Calculated properties

[r2SCAN+rVV10] Cmcm InBr(110) on P21/c LaTaO4(100): work of separation per unit area = 0.511 J/m², smallest cross-interface atomic separation = 2.23 Å, interface dipole potential = 0.570 eV
[r2SCAN+rVV10] LaPb3 (110) covered by Li (110), lattice match 2: work of separation per unit area = 1.52 J/m², smallest cross-interface atomic separation = 2.84 Å, ΔΦ (Li relative to LaPb3) = -0.745 eV
[r2SCAN+rVV10] HfSiO4 (110) covered by Mg2SiO4 (100): work of separation per unit area = 0.710 J/m², smallest cross-interface atomic separation = 1.98 Å, interface dipole potential = -0.165 eV
[r2SCAN+rVV10] CoSi2 (110) covered by Ni3P (110): work of separation per unit area = 3.09 J/m², smallest cross-interface atomic separation = 2.16 Å, ΔΦ (Ni3P relative to CoSi2) = -0.137 eV
[r2SCAN+rVV10] P-3m1 PtTe2(0001) on P63/mmc MnAs(10-11): work of separation per unit area = 1.00 J/m², smallest cross-interface atomic separation = 2.65 Å, ΔΦ (PtTe2 relative to MnAs) = 0.962 eV
[r2SCAN+rVV10] ZrNi3 (10-10) covered by Pt (111): work of separation per unit area = 4.69 J/m², smallest cross-interface atomic separation = 2.39 Å, ΔΦ (Pt relative to ZrNi3) = 0.897 eV
[r2SCAN+rVV10] 2L-Ni2PTe2 (remark: this method failed a lab check: work of separation): separation energy per unit area = 0.365 J/m²
[r2SCAN+rVV10] Sb2Te3 (0001) covered by Cs2GeF6 (111): work of separation per unit area = 0.171 J/m², smallest cross-interface atomic separation = 3.50 Å, interface dipole potential = -0.242 eV
[r2SCAN+rVV10] rhombohedral BaTiO3 (11-20) covered by InGaN2 (100) [wurtzite (11-20)]: work of separation per unit area = 1.33 J/m², smallest cross-interface atomic separation = 1.89 Å, interface dipole potential = 1.44 eV
[r2SCAN+rVV10] MnIr (110) covered by CaAg (010): work of separation per unit area = 2.46 J/m², smallest cross-interface atomic separation = 2.69 Å, ΔΦ (CaAg relative to MnIr) = -2.03 eV
[r2SCAN+rVV10] Im-3m Na(110) on Pnma Pt2Ge3(100): work of separation per unit area = 1.41 J/m², smallest cross-interface atomic separation = 2.81 Å, ΔΦ (Na relative to Pt2Ge3) = -1.67 eV
[r2SCAN+rVV10] Fm-3m BaO(100) on P63/mmc BaAgP(10-10): work of separation per unit area = 0.585 J/m², smallest cross-interface atomic separation = 2.27 Å, interface dipole potential = -1.54 eV
[r2SCAN+rVV10] Ag (111) on top of MoN (0001): interface separation energy = 1.76 J/m², work of adhesion (capped at twice the metal surface energy) = 1.76 J/m², wetting angle θ = 65.1 degrees, interfacial separation = 1.74 Å
[r2SCAN+rVV10] RbTbS2 (10-14) covered by Al (111) (remark: this method failed a lab check: work of separation): work of separation per unit area = 0.575 J/m²
[r2SCAN+rVV10] CuGaS2 (101) covered by ZrOS (110): work of separation per unit area = 0.862 J/m², smallest cross-interface atomic separation = 2.08 Å, interface dipole potential = -0.104 eV
[r2SCAN+rVV10] Sr3SiO (100) covered by BeS (110): work of separation per unit area = 0.689 J/m², smallest cross-interface atomic separation = 2.03 Å, interface dipole potential = 1.70 eV
[r2SCAN+rVV10] C2/c LuNbO4(010) on P21/c TaON(100): work of separation per unit area = 2.26 J/m², smallest cross-interface atomic separation = 2.09 Å, interface dipole potential = -0.904 eV
[r2SCAN+rVV10] BaTe (100) covered by K2SnCl6 (100): work of separation per unit area = 0.248 J/m², smallest cross-interface atomic separation = 3.13 Å, interface dipole potential = -0.424 eV
[r2SCAN+rVV10] Mo (100) covered by MoP (10-10): work of separation per unit area = 5.43 J/m², smallest cross-interface atomic separation = 2.42 Å, ΔΦ (MoP relative to Mo) = 1.51 eV
[r2SCAN+rVV10] Fm-3m Al(111) on P63/mmc Tb(10-10): work of separation per unit area = 2.48 J/m², smallest cross-interface atomic separation = 2.80 Å, ΔΦ (Al relative to Tb) = 0.727 eV
[r2SCAN+rVV10] BeTe (111)B covered by Ag2BaGeS4 (100): work of separation per unit area = 0.614 J/m², smallest cross-interface atomic separation = 1.98 Å, interface dipole potential = -0.771 eV
[r2SCAN+rVV10] cubic ZrO2 (110) covered by BeSe (110), lattice match 3: work of separation per unit area = 1.27 J/m², smallest cross-interface atomic separation = 1.56 Å, interface dipole potential = 3.12 eV
[r2SCAN+rVV10] Ru (10-11) covered by Ni2Ge (100): work of separation per unit area = 3.85 J/m², smallest cross-interface atomic separation = 2.36 Å, ΔΦ (Ni2Ge relative to Ru) = -0.139 eV
[r2SCAN+rVV10] WS2 (0001) covered by TaS2 (0001) (remark: this method failed a lab check: work of separation): work of separation per unit area = 0.421 J/m²